First-principles data

F in place of O at the 180° domain wall on (100) in polar orthorhombic (Pca21) HfO2, with the tetragonal pattern reversed and the polar layers in register, charge +1, defect at (0.25, 0.75, 0.25) of the non-polar parent's cell, 3-fold O site, one defect per 51 Å² of wall, wall moving with oxygen crossing the cation plane / LDA on r2SCAN+rVV10 geometries (remark: not checked against measurements; the wall slides freely from some places; uncorrected for its images' field, which can attract the wall) / overall energy barrier for the domain wall to pass the defect, easier direction 0.407 eV / overall migration barrier of the domain wall past the defect in the harder direction 0.413 eV
gas-phase ligand exchange Ni(acac)2 + BH3 → NiH(acac) + BH2OC(CH3)(CHC(CH3)(O)), acac: acetylacetonate / ωB97X-D3(BJ) / interatomic distance R(Ni-H) of the newly created bond in the first product 1.53 Å / MBO(Ni–H) for the new bond in the first product 0.98 / partial atomic charge (Hirshfeld) on Ni in product 1 0.32 e / B–O internuclear separation for the new bond in the second-listed product 1.53 Å / MBO(B–O) for the new bond in the second product 1.58 / Hirshfeld charge at the B center of the second product 0.06 e
gas-phase dissociative ionization e⁻ + ZnMe(CH2SiMe3) → ZnMe + CH2SiMe3⁺ (rearranged) + 2 e⁻ / r2SCAN-D4//ωB97X-D3(BJ) (remark: not checked against measurements) / thermochemical threshold Eth(0 K) 9.55 eV
CH3N(CH3)CHC(CH3)O adsorbed on δ-Ni2Si(100) (b < a < c setting) with Ni termination / optB88-vdW//rev-vdW-DF2 (remark: the same calculation in rev-vdW-DF2 missed its lab check) / formation energy with CH4(g), H2O(g), NH3(g) and H2(g) as reference species 3.54 eV
Gd-doped wurtzite GaN with Gd on 8.33% of cation sites, (0001) thin film under +3% biaxial strain, one quasirandom Ga44Gd4N48 supercell / r2SCAN+rVV10 (remark: not checked against measurements) / open-circuit LA velocity along c, vL^D 7.14 km s⁻¹
Os8Y3B6 [Fmmm, orthorhombic], structure optimized with r2SCAN, axes chosen so that c > b > a / DFT (PBEsol) / product of bulk resistivity and electron mean free path for current along a, with constant mean free path 15.0 ×10⁻¹⁶ Ω m² / resistivity–mean free path product for transport along b, constant-λ approximation 17.0 ×10⁻¹⁶ Ω m² / c-axis ρ₀λ figure of merit in the constant-mean-free-path approximation 15.1 ×10⁻¹⁶ Ω m² / ratio λ/⟨σ⟩ of mean free path to direction-averaged conductivity (constant λ) 15.6 ×10⁻¹⁶ Ω m²
the aqueous cleavage of the Si-O bond of SiF3-OSiH3 (a cluster model of SiO2) by F⁻, 3 further explicit waters, etchant at 1 mol/L, associative path / LC-ωPBE-D3(BJ)/SMD//B3LYP-D4 (remark: this method missed its lab check) / G_rel of the 4th TS (Si–O bond-breaking step, 25 °C, separated reactants as reference) 5.4 kJ/mol / Gibbs free energy of the product complex relative to the separated reactants at 25 °C -17.5 kJ/mol
the aqueous reaction CH3C(O)OOH + GeH(GeH3)2(SiH3) → CH3COOH + GeH(GeH3)(SiH3)(OGeH3), undissociated molecules at 1 mol/L in pure water, no explicit solvent / ωB97M-V/C-PCM//B3LYP-D4 (remark: checked against only a few measurements) / G(products) − G(reactants) at 25 °C -327.9 kJ/mol
amorphous MoO3 with 4.1 OH per nm² (a model of molybdenum's native oxide), reaction O-H* + Ru(chd)(CO)3 → O-Ru(CO)3(chd·H)* (Ru(chd)(CO)3 = tricarbonyl(1,3-cyclohexadiene)ruthenium), 1.46 nm² cell / rev-vdW-DF2//r2SCAN+rVV10 (remark: r2SCAN+rVV10 missed its lab check on barriers; one patch of a glass that a learned potential made) / TS energy relative to separated reactants 0.09 eV
Si–F bond-breaking reaction in the aqueous acid hydrolysis of Si(OH)F2-F by H3O⁺, 3 additional explicit water molecules, 1 M etchant, associative mechanism / LC-ωPBE-D3(BJ)/SMD//B3LYP-D4 (remark: this method missed its lab check; probably too high, as the hydronium must stay beside the bond) / Gibbs free energy of the product complex relative to the separated reactants at 25 °C 58.7 kJ/mol
the reaction Ru(EtCp)2(g) + 5 CH3CH2OH(g) → Ru(s) + 5 CH3CHO(g) + 7 C2H4(g) / rev-vdW-DF2 (remark: this method missed its lab check, putting depositions too far uphill) / reaction energy (electronic) 6.77 eV / free energy of reaction, ΔGr, at 200 °C and a partial pressure of 1 bar for each gas 0.91 eV / free energy of reaction, ΔGr, at 300 °C and a partial pressure of 1 bar for each gas -0.14 eV / free energy of reaction, ΔGr, at 400 °C and a partial pressure of 1 bar for each gas -1.17 eV
Ge-I, complex formed by Sb at a substitutional site and H at an interstitial site, C_3v configuration in the 0 charge state, lattice constants fixed at measured values / HSE06 hybrid DFT (remark: the cell may be too small) / H-Ge bond distance at the defect in the 64-site cell with one k-point 1.603 Å
c-Si, complex formed by As at a substitutional site and C at an interstitial site, charge -1, Cs symmetry, local vibrational mode: the 2nd highest of 2, mainly a stretch of As-C / r2SCAN meta-GGA / change in harmonic wavenumber when the defect's carbon-12 atom is replaced by carbon-13 -25.1 cm^-1
bare (110)-oriented molybdenum surface, Br atom (bonded to H, and to 2 Mo of the surface) of intact adsorbed HBr, adsorbate coverage of 0.89 per nm² / RPBE ΔSCF on r2SCAN+rVV10 geometries (remark: at best metastable, as a reacted form is lower) / Br 3d5/2 binding energy (referenced to the Fermi level, calibrated to one measured line) 70.97 eV
gas-phase dissociative electron attachment e⁻ + ZrCp(NH2) → ZrCp + NH2⁻ / CCSD(T)//ωB97X-D3(BJ) (remark: not checked against measurements; a ground state's spin is unsure) / thermochemical threshold Eth(0 K) 3.78 eV
Σ59 (7-13)[11-2] symmetric tilt grain boundary in fcc Ir / LAK + Landauer transport (remark: the same calculation in r2SCAN missed its lab check) / resistance-area product 0.659 fΩ m² / ⟨R⟩, average electron reflection probability 57.0 % / conductance per area from the Landauer formula 0.8655 ×10¹⁵ S/m²
amorphous Si3N4 with 4.3 NH2 and 4.3 NH per nm², reaction [C2F3O2]* + Ru(EtCp)2 → EtCp* + [C2F3O2]Ru(EtCp) (Ru(EtCp)2 = bis(ethylcyclopentadienyl)ruthenium) at a full inhibitor layer of CF3COOH (bound by CF3COOH + NH2* → C2O2F3* + NH3; 3.4 per nm²), less one molecule per cell,, 1.16 nm² cell / ωB97M-V//r2SCAN+rVV10 (remark: not checked against measurements; from a constrained structure, not a true saddle; its edge-sharing tetrahedra may be unusually reactive; one patch of a glass that a learned potential made; the slab has a lower form) / TS energy relative to separated reactants 4.15 eV / ETS − EIS, with the adsorbed state as initial state (IS) 5.13 eV
zincite (ZnO), complex formed by substitutional Cu on the Zn site and a Zn vacancy, charge 0, spin 3/2, about C1 symmetry, nucleus: Zn with 4 O at 1.94 to 2.01 Å, 4.57 Å from the atom with the most spin / r2SCAN on HSE06 geometries (remark: another electronic state than HSE06's; sensitive to the k-mesh) / zinc-67 nuclear quadrupole coupling constant (NQCC) 13.4 MHz / atomic spin population (Voronoi partitioning) 0.009 electrons
In-Zn-O in the amorphous phase (In:Zn at. ratio 2:1), O atom (bonded to 3 In and 1 Zn at 2.10 to 2.23 Å), undefected host, quenched structure no. 2 / r2SCAN meta-GGA (remark: such values missed their lab check; a learned potential made the glass) / ¹⁷O C_Q 3.02 MHz / ηQ 0.56
gas-phase dissociative ionization e⁻ + [LiH]2 → LiH⁺ (as loosely held pieces) + LiH + 2 e⁻ / r2SCAN-D4//ωB97X-D3(BJ) (remark: not checked against measurements) / thermochemical threshold Eth(0 K) 9.53 eV
amorphous Ga-Zn oxide (Ga:Zn = 1:1), O atom (bonded to 1 Ga and 3 Zn; 2.96 Å from the defect) at an O vacancy holding one H (charge -1; as H on metal; the missing O was bonded to 2 Ga and 2 Zn; nearest metals Ga at 1.3 Å, Zn at 1.8 Å, Zn at 2.1 Å, Zn at 3.2 Å and Zn at 3.4 Å) / HSE06 on r2SCAN geometries (remark: such values missed their lab check; a learned potential made the glass; metals trap two of the electrons, and in HSE06 such forms are almost never as stable as charge +1) / ¹⁷O C_Q 2.81 MHz
the gas-phase reaction Zn(iPr-amd)(C2H5) → ZnH(iPr-amd) + C2H4, iPr-amd: N,N'-diisopropylacetamidinate / PBE0-D3(BJ) (remark: not checked against measurements) / enthalpy change for the reaction at 298 K 112.8 kJ/mol / ΔrS(298 K, 1 bar) 152 J/(mol K)
amorphous InGaZnO4, O atom (bonded to 3 In; 1.93 Å from the defect) at interstitial H (charge -1; as a hydroxyl; nearest metals Ga at 2.3 Å, In at 2.8 Å, In at 2.9 Å, In at 3.2 Å and In at 3.3 Å) / r2SCAN meta-GGA (remark: not checked against measurements; a learned potential made the glass; it may ionize in a larger cell; metals trap two of the electrons, and in HSE06 such forms are almost never as stable as charge +1; without the cell's charged background, about 0.2 eV higher per unit of positive charge; with the core hole its sign may differ) / initial-state O 1s core-level shift (CLS) from the mean O binding energy in the defect-free film -0.71 eV / ΔEB(O 1s, initial state) with respect to the same site in the defect-free cell -0.33 eV
WF2 on Si-terminated tetragonal WSi2(112) / r2SCAN+rVV10//rev-vdW-DF2 (remark: the same calculation in rev-vdW-DF2 missed its lab check; some starts fell apart, so it may be short-lived) / formation energy, ΔE_form, using solid W, HF gas and H2 gas as references -1.40 eV